{"compound": "junction between β-AlGaO3 and β-(Al0.625Ga0.375)2O3, strained to β-(Al0.625Ga0.375)2O3 (010)", "method": "a dielectric-dependent hybrid + SOC", "conduction band step from β-AlGaO3 to β-(Al0.625Ga0.375)2O3 [eV]": 0.213, "theoretical energy gap of β-AlGaO₃ [eV]": 6.453, "theoretical energy gap of β-(Al0.625Ga0.375)2O3 [eV]": 6.737}
{"compound": "Pd₅B₂ (100)/PbF₂ (111) stack", "method": "r2SCAN+rVV10", "shortest nearest-neighbor distance across the interface [Å]": 2.26, "interfacial dipole energy [eV]": 0.30}
{"compound": "Ir₃Pt/a-Al₂O₃ stack", "method": "DFT-r2SCAN", "remark": "a learned potential made the glass", "vacuum work function of the separated metal slab [eV]": 5.266, "work of separation with slabs frozen at the interface geometry [J m⁻²]": 1.274}
{"compound": "monoclinic Al₂O₃ (100)/ZnGa₂O₄ (100) stack", "method": "r2SCAN+rVV10", "ideal work of separation [J m⁻²]": 1.53, "shortest nearest-neighbor distance across the interface [Å]": 1.80, "interfacial dipole energy [eV]": 0.44}